According to HSE06, delafossite CuAlO2 in R-3m has a net magnetic moment μ of 0.00 μ_B/atom.
At the r²SCAN level, BaRhSbF in P4/nmm (no spin) shows an enthalpy of formation of -2.08 eV per atom.